First-principles data

## a-HfO<sub>2</sub> with a surface OH coverage of 6.7 per nm², reaction [C6H6N]* + LaCp3 → C5H5* + [C6H6N]La(C5H5)2 (LaCp3 = tris(cyclopentadienyl)lanthanum) at a full inhibitor layer of aniline (bound by aniline + OH* → C6H6N* + H2O; 4.2 per nm²), at a gas pressure of 10 Pa, in a 1.19 nm² simulation cell
transition-state theory on ωB97M-V//r2SCAN+rVV10 results
remark: not checked against measurements; one patch of a glass that a learned potential made; with estimated vibrations
Arrhenius-form activation energy for release of the gaseous product from the surface at 250 °C: 1.67 eV
log10 k in s⁻¹ for the product desorption step at 250 °C: 3.5

## methylated amorphous SiO2 (a model of SiOCH), with 2.8 Si-CH3 and 1.4 OH per nm², reaction C10H23Si* + H2 → C10H24Si + H* at a full inhibitor layer of (dimethylamino)dimethyl(octyl)silane (bound by SiMe2(nOct)(NMe2) + H* → SiC10H23* + C2H7N; 0.7 per nm²), 1.45 nm² cell, gas at 10 Pa
transition-state theory on ωB97M-V//r2SCAN+rVV10 results
remark: r2SCAN+rVV10 missed its lab check on layers' densities and losses; one patch of a glass that a learned potential made; the slab may have a lower form
Arrhenius-form activation energy for release of the gaseous product from the surface at 250 °C: 0.84 eV
log10 k in s⁻¹ for the product desorption step at 250 °C: 10.3